atomic C on the Mo(111) surface, 1.9 C atoms/nm², most stable site by r²SCAN+rVV10 on rescaled rev-vdW-DF2 geometries (remark: the same calculation in rev-vdW-DF2 missed its lab check on pure metals) -> E$_{ads}$ = E(slab + C) − E(slab) − [E(CH$_{4}$, gas) − 2 E(H$_{2}$, gas)] 1.32 eV
clean AlSb(110), reaction GaCH3(g) → GaCH3* (adsorption of a growth species), 1.61 nm² cell by RPBE//r²SCAN+rVV10 (remark: not checked against measurements) -> adsorption energy E$_{ads}$ (negative if bound) -1.15 eV
one CH4 molecule on free-standing monolayer h-BN with a triangular 16-atom hole (ten B and six N) whose 12 rim atoms are replaced by O, relaxed defect with distinct sides, one designated upper by r²SCAN+rVV10 (remark: r2SCAN+rVV10 missed its lab check on the few such cases measured) -> physisorption adsorption energy at the upper-surface minimum, negative if favorable -0.118 eV
adatom of phosphorus on the IrSi(011) surface terminated by silicon atoms, b < a < c setting, P coverage 1.3 nm⁻², lowest-energy site by r²SCAN+rVV10 on rescaled rev-vdW-DF2 geometries (remark: the same calculation in rev-vdW-DF2 missed its lab check on pure metals) -> adsorption energy for PH$_{3}$(g) + * → P* + 3/2 H$_{2}$(g) (negative if exothermic) -0.83 eV
atomic B on the Ni-terminated δ-Ni2Si(100) surface, axes b < a < c, 1.9 B atoms/nm², most stable site by rev-vdW-DF2 (remark: this method missed its lab check on pure metals; the clean slab may be magnetic) -> adsorption energy for BH$_{3}$(g) + * → B* + 3/2 H$_{2}$(g) (negative if exothermic) -0.52 eV
H/InP(001)-(2×2), reaction Sb2(g) → Sb2* (adsorption of a growth species), 1 H/dimer, cell area 1.39 nm² by RPBE//r²SCAN+rVV10 (remark: not checked against measurements) -> adsorption energy (negative if bound) -0.37 eV
one Kr atom on free-standing monolayer h-BN with a triangular 16-atom hole (ten B and six N) whose 12 rim atoms are replaced by O, relaxed defect with distinct sides, one designated upper by r²SCAN+rVV10 (remark: r2SCAN+rVV10 missed its lab check on the few such cases measured) -> physisorption adsorption energy at the upper-surface minimum, negative if favorable -0.105 eV
clean AlN(000$\bar{1}$) with a 2×2 Al-adatom reconstruction, reaction GaH(g) → GaH* (adsorption of a growth species), 1.00 nm² surface cell by RPBE//r²SCAN+rVV10 (remark: not checked against measurements; a bond of the slab itself opens) -> adsorption energy E$_{ads}$ (negative if bound) -1.66 eV
one H2O molecule on free-standing graphene with a 16-atom hole (four rings, fused as in pyrene) whose 10 rim atoms each carry one F by RPBE-D3(0) on r²SCAN+rVV10 geometries (remark: r2SCAN+rVV10 missed its lab check on the few such cases measured) -> physical adsorption energy (negative = energetically favorable) -0.178 eV
one He atom on free-standing monolayer h-BN with a 16-atom hole (four rings, fused as in pyrene) whose 10 rim atoms each carry one H, relaxed defect with distinct sides, one designated upper by HSE06-D3(BJ) on r²SCAN+rVV10 geometries (remark: r2SCAN+rVV10 missed its lab check on the few such cases measured) -> physisorption adsorption energy at the upper-surface minimum, negative if favorable -0.027 eV
S adsorbate on a ferromagnetic Ni(100) slab, S at 1.8 at./nm², strongest binding site by RPBE on rescaled rev-vdW-DF2 geometries (remark: the same calculation in rev-vdW-DF2 missed its lab check on pure metals) -> sulfur chemisorption energy (gas reference: H$_{2}$S minus H$_{2}$, exothermic negative) -2.24 eV
one H2 molecule on free-standing monolayer 1H-MoTe2 with one Te vacancy in the upper face by rev-vdW-DF2 on r²SCAN+rVV10 geometries (remark: r2SCAN+rVV10 missed its lab check on the few such cases measured; the molecule can also react with the sheet) -> physisorption adsorption energy at the upper-surface minimum, negative if favorable -0.086 eV
atomic B on the Cu(110) surface, 1.8 B atoms/nm², most stable site by BEEF-vdW on rescaled rev-vdW-DF2 geometries (remark: the same calculation in rev-vdW-DF2 missed its lab check on pure metals) -> adsorption energy for BH$_{3}$(g) + * → B* + 3/2 H$_{2}$(g) (negative if exothermic) 0.43 eV
GaSb(110) surface without adsorbates, reaction InCl(g) → InCl* (adsorption of a growth species), 1.58 nm² surface cell by r²SCAN+rVV10 (remark: not checked against measurements) -> adsorption energy E$_{ads}$ (negative if bound) -1.58 eV
adatom of sulfur on the NiAl(100) surface terminated by aluminum atoms, S at 1.5 at./nm², strongest binding site by rev-vdW-DF2 (remark: this method missed its lab check on pure metals; the clean slab may be magnetic) -> sulfur chemisorption energy (gas reference: H$_{2}$S minus H$_{2}$, exothermic negative) -2.29 eV
atomic S on the Si-terminated C49-TiSi2(021) surface, axes a < c < b, 1.2 S atoms/nm², most stable site by RPBE on rescaled rev-vdW-DF2 geometries (remark: the same calculation in rev-vdW-DF2 missed its lab check on pure metals; the real surface would probably be partly covered by its own adatoms) -> sulfur chemisorption energy (gas reference: H$_{2}$S minus H$_{2}$, exothermic negative) -1.48 eV
H-covered InN(000-1), reaction GaCH3(g) → GaCH3* (adsorption of a growth species), H on three top atoms in four, 1.30 nm² cell by rev-vdW-DF2//r²SCAN+rVV10 (remark: not checked against measurements) -> adsorption energy E$_{ads}$ (negative if bound) -1.39 eV
atomic O on the Ru(10-11) surface, 1.5 O atoms/nm², most stable site by RPBE on rescaled rev-vdW-DF2 geometries (remark: the same calculation in rev-vdW-DF2 missed its lab check on pure metals) -> oxygen chemisorption energy (gas reference: H$_{2}$O minus H$_{2}$, exothermic negative) -0.29 eV
atomic N on the Co/Si-terminated CoSi(100) surface, 1.3 N atoms/nm², most stable site by r²SCAN+rVV10 on rescaled rev-vdW-DF2 geometries (remark: the same calculation in rev-vdW-DF2 missed its lab check on pure metals; the slab may have a lower magnetic state; the clean slab may be magnetic) -> adsorption energy for NH$_{3}$(g) + * → N* + 3/2 H$_{2}$(g) (negative if exothermic) 0.84 eV